{"formula": "Eu₂InGe", "sg": "Pbcm", "xc": "r2SCAN+rVV10", "bulk modulus B_0 [GPa]": 47}
{"formula": "ZrTi₂S(112)", "sg": "Cmcm", "xc": "DFT (r2SCAN)", "work function [eV]": 3.7}
{"formula": "NaBC(0001)", "sg": "P6₃/mmc", "xc": "r2SCAN+rVV10", "electron affinity E_ea calculated with a semilocal XC functional [eV]": 1.74, "semi-local DFT ionization potential (IP) [eV]": 3.10}
{"formula": "HgZnSi₂As₄", "sg": "I4̄", "xc": "hybrid DFT (HSE06)", "calculated bandgap [eV]": 1.4}